Calculated properties

one added water molecule (whole or as two hydroxyls) in amorphous InGaZnO4 of low density (5.53 g/cm³), at a site beside a void where it rests at charge 0 as two hydroxyls, with O bonded to Zn at 1.96 Å, In at 2.22 Å, and O bonded to In at 2.23 Å, In at 2.23 Å, In at 2.57 Å by HISS (remark: a learned potential made the glass; not checked against measurements, and a related check on crystals missed; one site in one model; includes a lasting rearrangement of the glass) => energy as two hydroxyls less that as the whole molecule -0.70 eV